Calculations on F-43m InP(110) on P21/m HfS3(001) with r2SCAN+rVV10 yield a work of separation of 0.24 J/m², a shortest distance across of 3.26 Å and an interface dipole of 0.18 eV.
Calculations on orthorhombic ZrGe₂(010) covered by β-Mo₂N(001) with r2SCAN+rVV10 yield a work of separation of 2.95 J/m², a shortest distance across of 2.41 Å and a contact potential of -0.03 eV.
Calculations on F-43m CdSe(110) on Pnma GdAlO3(001) with r2SCAN+rVV10 yield a work of separation of 0.66 J/m², a shortest distance across of 2.20 Å and an interface dipole of 0.49 eV.
With r2SCAN+rVV10, we obtain for P4/mmm TiAlN2(001) [rock salt (100)] on P63mc CuI(10-10) (remark: this method failed a lab check: work of separation) a work of separation of 0.84 J/m².
With r2SCAN+rVV10, we obtain for the interface between Ta(110) and B-terminated HfB₂(0001) (remark: this method failed its lab check) a work of separation of 7.35 J/m², a work of adhesion (at most twice the metal's surface energy) of 5.72 J/m² and a contact angle of 0 degrees.
Calculations on Ir(001) on LaGaO3(120) (orthorhombic perovskite structure) with r2SCAN+rVV10 (remark: the interface didn't stay intact; this method failed a lab check: a work of adhesion's change between two substrates) yield a work of separation of 1.88 J/m², a work of adhesion (at most twice the metal's surface energy) of 1.88 J/m² and a contact angle of 118 degrees.
With r2SCAN+rVV10, we obtain for P-6m2 MoP(10-10) on Cmmm Nb5B6(010) a work of separation of 5.48 J/m², a shortest distance across of 2.51 Å and a contact potential of 1.37 eV.
Calculations on cubic GaAs(110) covered by hexagonal MoSe₂(0001) with r2SCAN+rVV10 yield a work of separation of 0.26 J/m², a shortest distance across of 3.52 Å and an interface dipole of 0.04 eV.
With r2SCAN+rVV10, we obtain for P63/mmc Ru(0001) on R-3m RbLuS2(0001) (remark: this method failed a lab check: work of separation) a work of separation of 0.48 J/m².
With r2SCAN+rVV10, we obtain for Cmcm NaAlF4(010) on Cmc21 Ca3Ti2O7(100) a work of separation of 0.60 J/m², a shortest distance across of 2.31 Å and an interface dipole of -0.18 eV.
Calculations on cubic CuBr(100) covered by cubic CdS(100), lattice match 2 with r2SCAN+rVV10 yield a work of separation of 1.54 J/m², a shortest distance across of 2.18 Å and an interface dipole of 0.15 eV.
Calculations on rhombohedral NaHF₂(112̄0) covered by cubic LaRh₂(110) with r2SCAN+rVV10 (remark: this method failed a lab check: work of separation) yield a work of separation of 1.11 J/m².